{"formula": "AsSe2Tl", "sg": "No. 14", "case": "neutral vacant Se site, Se-rich limit", "xc": "DFT (r2SCAN)", "defect formation energy [eV]": 0.8}